orthorhombic LaS$_2$ was studied in HSE06 with spin–orbit coupling, where its undoped carriers of each sign (600 K) equals 2.3e+14 per cm³.
Within HSE06 with spin–orbit coupling, orthorhombic BaLa$_2$TiN$_4$ [Cmcm] is found to have a undoped carriers of each sign (900 K) of 1.5e+15 per cm³.
Within r2SCAN with spin–orbit coupling, alpha-BaCu$_2$S$_2$ is found to have a undoped carriers of each sign (600 K) of 3.1e+14 per cm³.
Within HSE06 with spin–orbit coupling, monoclinic Ba$_2$ZnBiP [P2$_1$/m] is found to have a undoped carriers of each sign (300 K) of 5.9e+13 per cm³.